First-principles data

1. CoSi (P213), free-standing 0.66 nm thick (100) film, 12 atomic layers, both faces Co/Si-terminated and cut 0.87 Å above the next Co/Si layer, with 5.2 N atoms/nm² adsorbed in an ordered layer on the top face, 300 K, current along the less conductive in-plane <100> axis: RPBE on rescaled r2SCAN geometries (remark: not checked against measurements; functionals differ widely on its moments; very sensitive to the Fermi level) conductance per unit width in the ballistic limit (Fermi energy shifted by -0.2 eV) 1.70 G₀/nm, conductance per unit width in the ballistic limit (Fermi energy shifted by -0.1 eV) 1.89 G₀/nm, conductance per unit width in the ballistic limit (Fermi energy shifted by +0.1 eV) 2.71 G₀/nm, conductance per unit width in the ballistic limit (Fermi energy shifted by +0.2 eV) 2.93 G₀/nm